DFT results

Q: What does HSE06 hybrid DFT give for strontium replacing hafnium paired with carbon replacing oxygen (Sr_Hf–C_O) in hafnium zirconium oxide HfZrO4 (Pc) (polar orthorhombic phase, Hf and Zr in alternate (001) planes, charge -1, spin 1/2, on the O site with 2 Hf and 1 Zr at a mean 2.11 Å, about C1 symmetry, nucleus: Zr with 7 O at 2.05 to 2.30 Å, 3.55 Å from the atom with the most spin)?
A: The ⁹¹Zr quadrupole coupling constant CQ is -29.1 MHz, the EFG asymmetry parameter η is 0.83, the net unpaired spin inside the atomic Voronoi polyhedron is 0.008 electrons, the s-projected spin magnetization within the atom's PAW sphere is 0.001 electrons, the atomic p spin population ρp (PAW sphere) is 0.001 electrons and the d contribution to the site's PAW-sphere spin magnetisation is 0.005 electrons.

Q: What does DD-PBE0 on HSE06 geometries give for yttrium replacing zirconium paired with silicon replacing zirconium (Y_Zr–Si_Zr) in monoclinic ZrO2 (P21/c) (charge 0, spin 1/2, about C1 symmetry, nucleus: Zr with 7 O at 2.05 to 2.31 Å, 2.12 Å from the atom with the most spin) (remark: a lower, rearranged state exists)?
A: The ⁹¹Zr quadrupole coupling constant CQ is -29.0 MHz and the net unpaired spin inside the atomic Voronoi polyhedron is -0.015 electrons.